1. monoclinic Sc₂Hf₂O₇ in C2/m, No. 12: TM theoretical Eg^dir 4.511 eV
2. cubic Mg₇In in Fm-3m, No. 225: rSCAN E_f 0.0 eV atom⁻¹
3. GaAl4N2As3 in R3m, +1.5% biaxial strain in the (0001) plane: r2SCAN meta-GGA relative change in the (0001) interplanar spacing -0.702 %
4. monoclinic Sn₂Sb₂Te₅ in Cm, No. 8: PBEsol+D3(BJ) E_f -0.1 eV atom⁻¹
5. orthorhombic Cd₂SnO₄: HSE06 hybrid DFT theoretical band gap 2.1 eV
6. monoclinic BaPdO₃ in C2/m, No. 12: DFT (PBEsol) E_f -1.6 eV atom⁻¹
7. tetragonal YAsTe in P4/nmm, No. 129, lattice fixed to that of ScAsTe: HSE06 hybrid DFT min. optical phonon freq. at Γ (imag. as negative) -81.54 cm⁻¹
8. rhombohedral Sr₂MgAg in R3m, No. 160: r2SCAN meta-GGA resistivity ρ at 300 K 16 micro-ohm cm